First-principles data

r2SCAN gives the B<sub>i</sub> defect in dititanium nitride [P4<sub>2</sub>/mnm, No. 136] (another low-lying site, B displaces N and occupies its site, adjacent to 6 Ti (host N off the lattice sites), 0.04 Å from the nearest ideal N site) (remark: not checked against measurements) a ΔE without ZPE vs. the lowest-energy r2SCAN site (B next to 6 Ti and 2 N) of 0.04 eV. r2SCAN predicts that the Cl<sub>i</sub> defect in hafnium diboride [P6/mmm, No. 191] (other low-energy Cl position, 1 B + 3 Hf coordination, distance to nearest ideal B site 1.28 Å) (remark: not checked against measurements) has an E − E<sub>ref</sub> (no ZPE, ref. = most stable site in r2SCAN, with Cl adjacent to 2 B) of 0.22 eV.